rock salt PbSe (space group Fm3̄m), at 6 GPa by PET-OMAD-S (machine-learned potential) → longitudinal sound velocity v_l (polycrystalline) 3.467 km s⁻¹, polycrystalline transverse sound velocity 1.659 km s⁻¹, θ_D from the mean sound velocity 188.1 K; vs experiment: PbSe (NaCl type, Fm-3m) at ambient pressure: longitudinal speed of sound = 3220 m/s, or 3.22 km/s, transverse speed of sound = 1760 m/s; PbSe (rock-salt, Fm-3m) at ambient pressure: Debye temperature = 141 K
NbRuSb half-Heusler by PET-OMAD-S (machine-learned potential) → longitudinal sound velocity v_l (polycrystalline) 5.217 km s⁻¹, polycrystalline transverse sound velocity 2.587 km s⁻¹, θ_D from the mean sound velocity 323.2 K